First-principles data

Calculations on Ca3Ga (Pnma) (compare: mixture) with BEEF-vdW against the same mixture relaxed again yield a reaction energy for formation from competing phases with the BEEF-vdW functional of 20 meV atom⁻¹.
Calculations on trigonal Nb3C2HS (P-3m1) (compare: mixture) with BEEF-vdW against the same mixture relaxed again yield a reaction energy for formation from competing phases with the BEEF-vdW functional of 77 meV atom⁻¹.
Calculations on cubic Zr4As3 (I-43d) (compare: mixture) with BEEF-vdW against the same mixture relaxed again yield a reaction energy for formation from competing phases with the BEEF-vdW functional of 40 meV atom⁻¹.
Calculations on tetragonal Zr2NbGe2 (P4/mbm) (compare: mixture) with BEEF-vdW against the same mixture relaxed again yield a reaction energy for formation from competing phases with the BEEF-vdW functional of 15 meV atom⁻¹.